Nb2V4N3 (C2) | r²SCAN+rVV10 (remark: doubtful: it includes the strain energy of another functional's geometry) | ΔE_f -1.09 eV/atom
HgMg3Te4 (No. 6) | SevenNet-l3i5 (machine-learned potential) | ΔE_f -0.69 eV/atom
NbRh9Ta2 (No. 164) | DFT (PBEsol) | ΔE_f -0.60 eV/atom
YAgSi (P63mc) | DFT (PBEsol) | ΔE_f -0.63 eV/atom
Cr2Ta3 (No. 139) | PET-OMat-S (machine-learned potential) | ΔE_f -0.03 eV/atom
Nb3AlC (Pm-3m) | DFT (r2SCAN) | ΔE_f -0.26 eV/atom
GaMgPt2 (No. 139) | DFT (PBEsol) | ΔE_f -0.75 eV/atom
As2GeIn2Sn (No. 1) | AM05 (remark: doubtful: it includes the strain energy of another functional's geometry) | ΔE_f 0.06 eV/atom
HfN4Zr3 (No. 47) | PET-MAD-S 1.6 (machine-learned potential) | ΔE_f -1.97 eV/atom
GeTaTi (No. 139) | hybrid DFT (HSE06) | ΔE_f -0.54 eV/atom
Cd3MgS2Se2 (No. 166) | MACE-MPA-0 (machine-learned potential) | ΔE_f -0.70 eV/atom
Ga3HfN3Zr5 (No. 8) | r²SCAN+rVV10+SOC | ΔE_f -1.29 eV/atom
Al5In3 (Amm2) | vdW-DF-C09 | ΔE_f 0.16 eV/atom
MoReS6Ti (No. 8) | BEEF-vdW | ΔE_f -0.91 eV/atom
Pb3S3Se2Sn2 (No. 160) | DFT (LDA) | ΔE_f -0.56 eV/atom
AuCs (No. 63) | PET-OMAD-S (machine-learned potential) | ΔE_f -0.20 eV/atom
B2CSe (I-42d) | PET-OMAD-S (machine-learned potential) | ΔE_f 0.02 eV/atom
Co2Fe2MnSc (No. 44) | DFT (LDA) (remark: doubtful: it includes the strain energy of another functional's geometry) | ΔE_f 0.00 eV/atom
B2IrNiSr (No. 119) | AM05 (remark: doubtful: it includes the strain energy of another functional's geometry) | ΔE_f -0.37 eV/atom
O6PbSSr (No. 149) | DFT (LDA) | ΔE_f -1.69 eV/atom
BaCaAgAu2 (I-4m2) | DFT (r2SCAN) | ΔE_f -0.64 eV/atom
Ba2CaSb2Sr (No. 115) | r²SCAN-L | ΔE_f -0.93 eV/atom
Na2SnSrTe4 (No. 121) | DFT (LDA) (remark: doubtful: it includes the strain energy of another functional's geometry) | ΔE_f -0.82 eV/atom
CaCuF6 (No. 148) | hybrid DFT (HSE06) | ΔE_f -2.08 eV/atom